With rVV10, we obtain for a two-dimensional crystal of ScNbSe₄ in P2/m, No. 10 (1 ML) a density of states within about 0.2 eV of the Fermi level of 0.151 states/eV per atom.
With LDA, we obtain for a Li₂AuP(0001) slab in P6₃/mmc, No. 194 (d_slab = 3.9 Å) a density of states within about 0.2 eV of the Fermi level of 0.053 states/eV per atom.
Calculations on a ZrTiSi₂(010) slab in Pmc2₁, No. 26 (d_slab = 15.4 Å) with LDA yield a density of states within about 0.2 eV of the Fermi level of 0.636 states/eV per atom.
With LDA, we obtain for a NbSiC₂(101̄0) slab in P6₃mc, No. 186 (d_slab = 8.3 Å) a density of states within about 0.2 eV of the Fermi level of 0.338 states/eV per atom.
Calculations on a (110) film of CaLaCd2 (about 11 Å thick, with Sc for the outermost Ca) with PBE yield a density of states within about 0.2 eV of the Fermi level of 1.055 states/eV per atom.
With PBEsol, we obtain for a NbAs₂(110) slab in I4/mmm, No. 139 (d_slab = 7.2 Å) a density of states within about 0.2 eV of the Fermi level of 0.583 states/eV per atom.
Calculations on a NbMo(010) slab in Cmmm, No. 65 (d_slab = 9.1 Å) with PBE yield a density of states within about 0.2 eV of the Fermi level of 0.980 states/eV per atom.
Calculations on a (100) surface slab of BaMgGe (around 12 Å in thickness) with PBEsol (remark: doubtful) yield a density of states within about 0.2 eV of the Fermi level of 0.273 states/eV per atom.